DFT results

ZnSiO3 [Ibam, No. 72] by r2SCAN => unit cell dimension a 9.358 Å, unit-cell parameter b 10.87 Å, unit-cell parameter c 5.475 Å